crystal, case, method, remark, thermochemical threshold energy at 0 K [eV]
gas-phase DEA channel HfCl3(NH2) + e⁻ → HfCl3 + NH2⁻, -, r2SCAN-D4//ωB97X-D3(BJ), not checked against measurements, 3.96
the gas-phase dissociative ionization e⁻ + In(dmp) → In⁺ + dmp + 2 e⁻, dmp: 3-dimethylaminopropyl, ωB97M-V//ωB97X-D3(BJ), not checked against measurements, 8.23
reaction SO2Cl(g) + e⁻ → SO2(g) + Cl⁻(g), -, CCSD(T)//ωB97X-D3(BJ), not checked against measurements, -3.19
gas-phase dissociative ionization e⁻ + IrCp → Ir⁺ + Cp + 2 e⁻, -, PBE0-D3(BJ)//ωB97X-D3(BJ), "not checked against measurements; includes a large, rough spin-orbit shift; a ground state's spin is unsure", 11.77
gas-phase dissociative electron attachment e⁻ + Si(NHSiMe3) → Si⁻ + NHSiMe3, -, PBE0-D3(BJ)//ωB97X-D3(BJ), not checked against measurements, 3.11
gas-phase electron-impact dissociative ionization TiHCl3 + e⁻ → H⁺ + TiCl3 + 2e⁻, -, r2SCAN-D4//ωB97X-D3(BJ), not checked against measurements, 15.87
electron-induced dipolar dissociation of gaseous GaBr2I into I⁻ and GaBr2⁺, -, B2GP-PLYP-D3(BJ)//ωB97X-D3(BJ), not checked against measurements, 7.75
gas-phase dissociative ionization e⁻ + BCl(NEtMe) → BCl⁺ + NEtMe + 2 e⁻, -, B2GP-PLYP-D3(BJ)//ωB97X-D3(BJ), not checked against measurements, 13.49
gas-phase dissociative electron attachment e⁻ + Te(SiMe3)F → Te(SiMe3) + F⁻, -, B2GP-PLYP-D3(BJ)//ωB97X-D3(BJ), not checked against measurements, 0.01
gas-phase dissociative electron attachment e⁻ + SiHMe3 → SiHMe2⁻ + CH3, -, PBE0-D3(BJ)//ωB97X-D3(BJ), not checked against measurements, 2.93
the gas-phase dissociative electron attachment e⁻ + RuH2 → RuH⁻ + H, -, ωB97M-V//ωB97X-D3(BJ), not checked against measurements; spin-contaminated, 1.96
reaction TeO2Cl2(g) + e⁻ → TeO2Cl⁻(g) + Cl(g), -, ωB97M-V//ωB97X-D3(BJ), not checked against measurements, -2.26